Computed values

Within HSE06-D3(BJ)//r²SCAN+rVV10, the reaction Al* + CO(g) → Al(CO)* at a top Al atom (originally bonded to 6 F) on (01-12) surface of α-AlF<sub>3</sub> at its hexacoordinate site (1.92 nm² supercell) (remark: not checked against measurements; a state may be metastable) is found to have a ligand uptake energy (negative = exothermic) of -0.28 eV. Within r²SCAN ΔSCF on r²SCAN+rVV10 geometries, an N atom (in a molecule with no bond to the surface; bonded to H, C and Si; one of 2 alike) of intact adsorbed SiH2(NHtBu)2 on β-Si<sub>3</sub>N<sub>4</sub> (0001) facet functionalized with NH<sub>2</sub> at 6.0/nm² and NH at 6.0/nm² (coverage = 0.67/nm2) (remark: not checked against measurements) is found to have a core-level N 1s binding-energy shift (relative to N bonded to H, C and Si in gaseous SiH2(NHtBu)2) of -1.37 eV, an initial-state part of the N 1s shift (relative to N bonded to H, C and Si in gaseous SiH2(NHtBu)2) of -0.43 eV and a final-state (screening) part of the N 1s shift (relative to N bonded to H, C and Si in gaseous SiH2(NHtBu)2) of -0.94 eV. Within harmonic transition-state theory on RPBE//rev-vdW-DF2, the decomposition of IrCl(CO)<sub>3</sub>* to IrCl(CO)<sub>2</sub>* + CO* on C<sub>2</sub>H<sub>5</sub>-covered Al/Ir-terminated IrAl(110) at 3.9 C<sub>2</sub>H<sub>5</sub>/nm² (supercell area of 1.02 nm²) (remark: may be too fast, as any rise to the separated fragments isn't counted) is found to have a decadic logarithm of the forward rate coefficient in s⁻¹ at 200 °C of 9.0, a decadic logarithm of the forward rate coefficient in s⁻¹ at 300 °C of 9.6 and a decadic logarithm of the forward rate coefficient in s⁻¹ at 400 °C of 10.1. Within DFT (r2SCAN), Hf on Al's site next to a vacancy of N in wurtzite AlN (P63mc) (in its lowest form at each charge) (remark: not checked against measurements) is found to have a min eig(P<sub>ij</sub>), elastic dipole tensor, q = +1, E<sub>F</sub> − E<sub>VBM</sub> = 0 (positive for expansion) of 2.8 eV, a second-largest principal value of the elastic dipole tensor P<sub>ij</sub> at q = +1 with the Fermi level at the valence band edge (positive sign for expansion) of 8.6 eV and a P<sub>max</sub>(q = +1, E<sub>F</sub> = E<sub>VBM</sub>), largest eigenvalue of the elastic dipole tensor (positive = expansion) of 9.7 eV. A C atom (bonded to 3 Si at 1.79 to 1.83 Å; 0.0 Å from the defect's centre; 0.9 Å into the 4H-SiC from the interface at the C face (000-1) of 4H-SiC) at a C dangling bond (backed by three Si) (charge -1; 0.9 Å into the 4H-SiC from the interface at the C face (000-1) of 4H-SiC) in a stack of nitrided SiO<sub>2</sub>/4H-SiC (polar faces) was studied in r²SCAN ΔSCF on HSE06 geometries (remark: atoms' shifts narrowly missed their lab check; one small model of the interface), where its defect-induced shift in the C 1s binding energy of the same atom equals -2.30 eV. An O atom (bonded to 2 In and 2 Ga; 2.96 Å from the defect) at an O vacancy holding one H (charge -1; as H on metal; the missing O was bonded to 1 In, 1 Ga and 1 Zn; nearest metals Zn at 1.7 Å, In at 2.0 Å, Ga at 2.6 Å, Ga at 3.4 Å and Ga at 3.6 Å) in InGaZnO<sub>4</sub> quenched into the amorphous state at 3 K ps⁻¹ was studied in HSE06 on r²SCAN geometries (remark: such values missed their lab check; a learned potential made the glass; metals trap two of the electrons, and in HSE06 such forms are almost never as stable as charge +1), where its ¹⁷O quadrupolar coupling constant C_Q equals -2.67 MHz. Within r²SCAN-D4//ωB97X-D3(BJ), the gas-phase ligand exchange MoOCl4 + Ga(CH3)3 → MoO(CH3)Cl3 + Ga(CH3)2Cl (remark: not checked against measurements) is found to have a heat of reaction ΔH at 298 K of -53.4 kJ/mol. Within DD-PBE0 on HSE06 geometries, a complex of an O monovacancy and Sr replacing Zr (V<sub>O</sub>–Sr<sub>Zr</sub>) in m-ZrO<sub>2</sub> (charge +1, spin 1/2, on the O site with 3 Zr at a mean 2.09 Å, about C1 symmetry, nucleus: Zr with 7 O at 2.04 to 2.19 Å, 2.17 Å from the atom with the most spin) (remark: this charge is never the stable one; the isotropic part is numerically unsure by about 3 MHz; the isotropic part lacks core polarization) is found to have an isotropic component of the ⁹¹Zr hyperfine tensor of 12.8 MHz. Within HSE06 on r²SCAN geometries, antimony-doped CdTe (F-43m) with a dopant concentration of 9.0×10²⁰ atoms/cm³ (6.25% of the tellurium replaced) (periodic doping, neutral charge state, lattice vectors held at pristine r2SCAN+rVV10 values, SOC off) (remark: not checked against measurements) is found to have a free-hole count per dopant of 1 and a calculated E<sub>g</sub> (undoped host) of 1.541 eV. Within r²SCAN+rVV10, the etch step (*O)SiF3 + HF(g) → *OH + SiF4(g) (HF breaking the last Si-O back bond, with a neighbouring group of the surface as the proton's relay; once the site has reacted with 2 HF) on α-quartz SiO2(10-10) with 7.6 vicinal silanols per nm² (1.31 nm² cell) (remark: not checked against measurements) is found to have a reactant adsorption energy (negative if bound) of -0.66 eV and a ΔE on going from isolated reactants to isolated products at the preferred site among those tested of -0.24 eV. Within DFT (r2SCAN), an O atom (bonded to 3 In and 1 Ga; 3.41 Å from the defect) at an O vacancy holding two H (charge +2; as one H on metal and a hydroxyl; the missing O was bonded to 1 In, 1 Ga and 1 Zn; nearest metals Zn at 1.9 Å, Ga at 1.9 Å, In at 2.3 Å, Ga at 3.3 Å and In at 3.7 Å) in amorphous multicomponent oxide with In, Ga and Zn cations in a mole ratio of 3:2:1 (remark: not checked against measurements; a learned potential made the glass; without the cell's charged background, about 0.2 eV higher per unit of positive charge; with the core hole its sign may differ) is found to have an O 1s XPS binding energy shift (initial-state approximation) referenced to the mean of all O sites in the defect-free film of 0.38 eV and a ΔE<sub>B</sub>(O 1s, initial state) with respect to the same site in the defect-free cell of 0.13 eV. The Cr interstitial (Cr<sub>i</sub>) in B-Nb<sub>2</sub>O<sub>5</sub> (using elemental reference phases for the atomic chemical potentials) was studied in hybrid DFT (HSE06) (remark: a lower state may be missing; a hybrid suits this metal reservoir poorly; not checked against measurements), where its formation energy (charge +1, Fermi level at VBM) equals -3.72 eV and its formation energy (charge 0, Fermi level at VBM) equals 0.34 eV. Within DFT-PBEsol, cation-codoped polar orthorhombic ZrO<sub>2</sub> containing La (6.25% of cation sites) and Nb (6.25% of cation sites) (ε = -2% (biaxial), (001) film, Zr<sub>28</sub>La<sub>2</sub>Nb<sub>2</sub>O<sub>64</sub> SQS supercell, uniform P reversal along the tetragonal-mediated path) (remark: the same calculation in r2SCAN+rVV10 missed its lab check; real films switch at far lower fields) is found to have an intrinsic coercive field from max. dE/dP along the path, forward switching of 7.2 MV/cm and an intrinsic coercive field from the maximum slope of the switching path, backward of 7.4 MV/cm. An O atom (neighbours Ga at 1.84 Å (which has 3 O), Zn at 1.88 Å (4 O), In at 2.04 Å (6 O); 3.01 Å from the defect) at an O vacancy holding one H (charge 0; as H on metal; the missing O was bonded to 2 Ga and 1 Zn; nearest metals Zn at 1.7 Å, Ga at 1.9 Å, Ga at 1.9 Å, Ga at 3.1 Å and Zn at 3.3 Å) in amorphous In-Ga-Zn oxide (In:Ga:Zn = 1:2:1) was studied in DFT (r2SCAN) (remark: not checked against measurements; a learned potential made the glass; it may ionize in a larger cell; this form is never the stable one in HSE06), where its ¹⁷O Fermi contact term equals -84.0 MHz, its ¹⁷O hyperfine tensor eigenvalue closest to zero equals -75.0 MHz, its ¹⁷O hyperfine principal value (intermediate in magnitude) equals -76.0 MHz and its ¹⁷O hyperfine principal value (largest in magnitude) equals -100 MHz. A complex of Ti replacing Hf and Sr replacing Hf (Ti<sub>Hf</sub>–Sr<sub>Hf</sub>) in monoclinic HfO<sub>2</sub> (P2<sub>1</sub>/c, No. 14) (charge -1, spin 1/2, about C1 symmetry, nucleus: Hf with 7 O at 2.02 to 2.30 Å, 2.13 Å from the atom with the most spin) was studied in r²SCAN on HSE06 geometries (remark: this charge is never the stable one), where its local spin population from Voronoi analysis equals -0.003 electrons. La on Zr's site next to Y on Hf's site in HfZrO4 (Pc) (polar orthorhombic phase, Hf and Zr in alternate (001) planes, charge -1, spin 1/2, about C1 symmetry, nucleus: O with 1 Zr at 2.10 Å, 2 Hf at 2.12 to 2.28 Å and 1 La at 2.45 Å, 4.7 Å from the atom with the most spin) was studied in PBEsol on HSE06 geometries (remark: this charge is never the stable one), where its ¹⁷O hyperfine coupling (A<sub>xx</sub> + A<sub>yy</sub> + A<sub>zz</sub>)/3 equals -2.12 MHz, its ¹⁷O anisotropic HFCC A<sub>aniso</sub> (A∥ = A<sub>iso</sub> + 2A_aniso) equals -4.73 MHz, its ¹⁷O nuclear quadrupole coupling e²Qq/h equals -1.33 MHz and its local spin population from Voronoi analysis equals 0.030 electrons.